Computed values

InNbO4 (P2/c) (+0.5% uniaxial strain along [010]) was studied in GW (G0W0@HSE06), where its calculated band gap equals 5.23 eV. monoclinic CaFeOTe (P2_1/m, No. 11) (+2% (001) biaxial strain, out-of-plane dimension fixed) was studied in DFT (PBEsol), where its calculated band gap equals 0.50 eV. Within HSE06 hybrid DFT, Ti3TaSe8 (P-3m1) (on the lattice of Hf3TaSe8) is found to have a calculated band gap of 0.00 eV. Within DFT (PBEsol), rhombohedral Bi3AlO6 (R3, No. 146) (at a pressure of 9 GPa) is found to have a calculated band gap of 1.81 eV. monoclinic Mn2Pd3Ni (C2/m, No. 12) (under uniaxial strain of -0.8% in the [010] direction) was studied in r2SCAN meta-GGA, where its calculated band gap equals 0.00 eV. Within HSE06 hybrid DFT, tetragonal HfMoN2 (P4/mmm, No. 123) (same cell size and shape as TiMoN2) is found to have a calculated band gap of 0.00 eV. Within HSE06 hybrid DFT, orthorhombic Mg2HgS2Te (Imm2, No. 44) is found to have a calculated band gap of 1.79 eV. Within HSE06 hybrid DFT, rhombohedral Y4PdAu2Zn (R-3m, No. 166) (under uniaxial strain of +1% in the [11-20] direction) is found to have a calculated band gap of 0.00 eV. cubic calcium tin oxide was studied in DD-RSH-CAM, where its calculated band gap equals 5.19 eV. When CaSnO3 (orthorhombic perovskite) is measured, the band gap is 4.4 eV. tetragonal Rb4HfS4 (I-42m, No. 121) was studied in DSH, where its calculated band gap equals 5.06 eV. Within HSE06 hybrid DFT, rhombohedral RbAmO2F2 (R-3m, No. 166) ((11-20) plane strained biaxially by +1.5%) (remark: doubtful) is found to have a calculated band gap of 2.74 eV. triclinic C10H6Se2 (P-1, No. 2) ((001) plane strained biaxially by -1%) was studied in HSEsol, where its calculated band gap equals 3.02 eV. rhombohedral Sc4IrPt2Zn (R-3m, No. 166) was studied in HSE06 hybrid DFT, where its calculated band gap equals 0.00 eV. Within LAK, SiSe2 (Ibam) (at 2 GPa) is found to have a calculated band gap of 2.01 eV. Experimentally, SiSe2 (phase not stated) at ambient pressure has a band gap of 2.4 eV. Within HSE06 hybrid DFT, hexagonal CaBi2TiO6 (P-6m2, No. 187) (remark: doubtful: two programs disagree under PBEsol) is found to have a calculated band gap of 1.43 eV. Within HSE06 hybrid DFT, hexagonal CaAuBi (P6_3mc, No. 186) ((0001) plane strained biaxially by -1.5%) is found to have a calculated band gap of 0.00 eV. Within HSE06 hybrid DFT, monoclinic BaAl4O7 (C2/c, No. 15) (uniaxially strained by +3.6% along [001], zero transverse strain) is found to have a calculated band gap of 5.46 eV. triclinic ordered Zr0.5Ti1.5B (P-1, No. 2) ((100) plane strained biaxially by +1.5%) was studied in MN15-L, where its calculated band gap equals 0.00 eV. Within r2SCAN meta-GGA, tetragonal TiVO4 (I4_1md, No. 109) (under uniaxial strain of +1% in the [100] direction) is found to have a calculated band gap of 0.00 eV. An atomically thin sheet of Hf3TeSeS4 was studied in DFT-LDA, where its calculated band gap equals 0.51 eV. Within evGW0@r²SCAN, RuO4 (C2/c) is found to have a calculated band gap of 5.19 eV. cubic Li2RhGa (F-43m, No. 216) ((001) plane strained biaxially by -1.2%) was studied in N12, where its calculated band gap equals 0.00 eV. rhombohedral Mg4Ge3Se5Te2 (R3m, No. 160) was studied in DFT (PBEsol), where its calculated band gap equals 0.60 eV. cubic AuGeSb (F-43m, No. 216) (under uniaxial strain of +3% in the [110] direction) was studied in HSE06 hybrid DFT, where its calculated band gap equals 0.00 eV. trigonal Sn5Ge10Pb (P3m1, No. 156) (+2% (0001) biaxial strain, out-of-plane dimension fixed) was studied in optB88-vdW, where its calculated band gap equals 0.00 eV. tetragonal Pt5Sn2 (P4/mmm, No. 123) (under uniaxial strain of +2% in the [110] direction) was studied in HSE06 hybrid DFT, where its calculated band gap equals 0.00 eV. Within M06-SX, orthorhombic ZnSnAsP (I2_12_12_1, No. 24) (uniaxially strained by +3.6% along [100], zero transverse strain) is found to have a calculated band gap of 1.04 eV. Within LAK, Ru2NiCuAl2 (P4mm) (at 20 GPa) is found to have a calculated band gap of 0.00 eV. Within B3LYP, rhombohedral CH6F6N3As (R-3m, No. 166) (at a pressure of 6 GPa) is found to have a calculated band gap of 4.94 eV. tetragonal KGaPbS4 (I-4, No. 82) (same cell size and shape as KGaSnS4) was studied in BEEF-vdW, where its calculated band gap equals 1.74 eV. Within DFT-LDA, rhombohedral Ga3AlNP3 (R3m, No. 160) is found to have a calculated band gap of 0.00 eV. ScInPbCl6 (P312) was studied in DFT (PBEsol), where its calculated band gap equals 2.79 eV.